crystal	functional	ideal work of separation (W_sep) [J/m²]	shortest interatomic distance across the interface [Å]	interface dipole [eV]
Cu₂ZnGeSe₄(101)/ThO₂(110)	r2SCAN+rVV10	0.917	1.77	2.04
Al₂TiO₅(010)/InSe(0001) (P6₃/mmc)	r2SCAN+rVV10	0.283	3.11	-0.0392